{"formula": "Si vacancy near the SiO2/4H-SiC(1-100) interface", "case": "1.1 Å into the 4H-SiC from interface 2, at a site bonded to 3 C + 1 O", "xc": "HSE06", "remark": "one site in one model; the defect moves or rebonds away from this site", "net spin polarization N↑ − N↓ in charge state +2 [μB]": 0.00, "shortest O-C distance across the vacancy in charge state +2 [Å]": 1.31}